Calculations on LaAu3Zn2 (space group Cmcm, No. 63) with r2SCAN yield a N(EF) of 0.37 per eV per atom. Calculations on Y3Cu3Ga8 (space group C2/m, No. 12) with r2SCAN yield a plasma energy of 3.64 eV, a root-mean-square Fermi velocity of 5.04 ×10⁵ m/s, a ρλ of 20.6 ×10⁻¹⁶ Ω m², a minimum plasma frequency of 3.05 eV, a largest principal value of ωp of 4.21 eV and an electrical resistivity times electron mean free path (ρ·λ) for transport along the best axis of 16.1 ×10⁻¹⁶ Ω m². Calculations on La9In4C (space group I4/m, No. 87) with r2SCAN yield a 5p-projected electron count per In site in the occupied bands of 2.2, an In 5p-band center vs. EF (occupied states) of -1.19 eV, a 2p-projected electron count per C site in the occupied bands of 3.1 and a C 2p-band center vs. EF (occupied states) of -1.83 eV. Calculations on ErRuGe (space group Pnma, No. 62) with r2SCAN yield an absorption cross section per unit volume of a small sphere in water from 400 to 700 nm of 15 μm²/μm³ and an absorption cross section per unit volume of a small sphere in water from 700 to 1350 nm of 5.4 μm²/μm³. With r²SCAN+rVV10, we obtain for K2LiHgCl5 (space group Cmc21, No. 36) a lithium electric field gradient (Vzz) of 0.081 ×10²¹ V/m², a (Vxx − Vyy)/Vzz at the Li site of 0.77, a Li quadrupolar coupling constant CQ (absolute value) of 0.078 MHz and a highest pure quadrupole resonance frequency of lithium of 0.043 MHz. With r2SCAN, we obtain for Ca2RuRh3Si4 (space group P-4m2, No. 115) an average atomic basin volume of calcium from Bader analysis of 12.8 Å3, an average atomic basin volume of ruthenium from Bader analysis of 20.2 Å3, an average atomic basin volume of rhodium from Bader analysis of 20.2 Å3 and an average atomic basin volume of silicon from Bader analysis of 15.2 Å3. Calculations on AuInGa2 (space group R3m) with r2SCAN yield a ΔEf of -0.07 eV per atom. Calculations on alpha-tellurium dioxide (space group P41212, No. 92) with r2SCAN yield an ab-plane effective electron mass of 0.99 m₀ and a me* along c of 1.3 m₀. With r²SCAN+rVV10, we obtain for La8Bi3Te4Se (space group R-3m, No. 166) an elastic constant C11 of 99.2 GPa, an elastic constant C12 of 30.7 GPa, an elastic constant C13 of 47.4 GPa, an elastic constant C33 of 80.5 GPa, an elastic constant C44 of 50.9 GPa and an elastic constant C14 of -24.0 GPa. Calculations on Zn2GaAl5 (space group Cmcm, No. 63) with r2SCAN yield a zinc electric field gradient (Vzz) of 1.57 ×10²¹ V/m², a (Vxx − Vyy)/Vzz at the Zn site of 0.97, a Zn quadrupolar coupling constant CQ (absolute value) of 4.64 MHz, a highest pure quadrupole resonance frequency of zinc of 1.23 MHz, a gallium electric field gradient (Vzz) of 2.33 ×10²¹ V/m² and a (Vxx − Vyy)/Vzz at the Ga site of 0.11. Calculations on Ba7Bi4O (space group C2/m) with r²SCAN+rVV10 yield a calculated direct band gap of 1.21 eV and a calculated band gap in the presence of spin-orbit coupling of 0.92 eV. Calculations on CaSF (space group Cmce) with r2SCAN yield a ratio of bulk to shear moduli (K/G) of 1.93, a longitudinal sound velocity of 6.37 km s⁻¹, a vt of 3.53 km s⁻¹, a Debye velocity of 3.93 km s⁻¹, a θ_Debye of 453 K and a minimum lattice thermal conductivity of 1.1 W/(m·K). Calculations on Fe2ZrO5 (space group Cmcm, No. 63) with r²SCAN+U yield a mean atomic volume of 12.4 Å³ per atom. Calculations on DyMg3 (space group Fm-3m, No. 225) with r2SCAN yield a N(EF) of 0.46 per eV per atom. Calculations on Ca3Mg7Ga4 (space group C2/m, No. 12) with r2SCAN yield a shear modulus G of 27.1 GPa, a Young's modulus (Y) of 67.2 GPa, a negative ratio of transverse to axial strain of 0.24, a mass per unit volume of 2.90 g/cm^3, a K of 42.4 GPa and a universal anisotropy factor AU of 0.98. With r²SCAN+rVV10, we obtain for GaPSe4 (space group P21/c, No. 14) an elastic constant C46 of -2.0 GPa. Calculations on C14H10N2NiO4S4 (space group P-1) with r²SCAN+rVV10 yield an elastic constant C11 of 41.2 GPa, an elastic constant C12 of 18.2 GPa, an elastic constant C13 of 37.1 GPa, an elastic constant C22 of 20.4 GPa, an elastic constant C23 of 21.8 GPa and an elastic constant C33 of 71.4 GPa. Calculations on Ce6Pa4O19 (space group Cm, No. 8) with r2SCAN yield a mean atomic volume of 14.4 Å³ per atom. Calculations on C9H10NO12Pr (space group P-1, No. 2) with r²SCAN+rVV10 yield a ratio of bulk to shear moduli (K/G) of 2.09, a longitudinal sound velocity of 4.67 km s⁻¹, a vt of 2.52 km s⁻¹, a Debye velocity of 2.82 km s⁻¹, a θ_Debye of 398 K and a minimum lattice thermal conductivity of 1.2 W/(m·K). With r²SCAN+rVV10, we obtain for NbPd2Te3 (space group P21/m, No. 11) a 5p-projected electron count per Te site in the occupied bands of 4.2 and a Te 5p-band center vs. EF (occupied states) of -3.15 eV. With r2SCAN, we obtain for TaV3Ru4 (space group R-3m) a ħω_p (intraband, unscreened) of 4.00 eV, a minimum unscreened ħω_p over polarizations of 3.36 eV, a lowest volume plasmon energy Ep of 10.73 eV, a solar absorptance of an opaque sample of 38 %, a visible light transmission (VLT) through a 10 nm film of 12 % and a hyperbolic bandwidth of 0.00 eV. With r2SCAN, we obtain for Mg3Mn2Ga (space group Fd-3m, No. 227) a N_3d(EF) of Mn in states/(eV·Mn atom) of 0.50, a N_4s(EF) of Ga in states/(eV·Ga atom) of 0.031 and a N_4p(EF) of Ga in states/(eV·Ga atom) of 0.30. Calculations on CsFe2Se3 (space group Cmcm, No. 63) with HSE06 yield a calculated energy gap of 2.08 eV. With r2SCAN, we obtain for LaAg2Al (space group P63/mmc) a reflectivity (450 nm) of 52 %, a reflectivity (550 nm) of 56 %, a reflectivity (633 nm) of 54 % and a reflectivity (650 nm) of 54 %.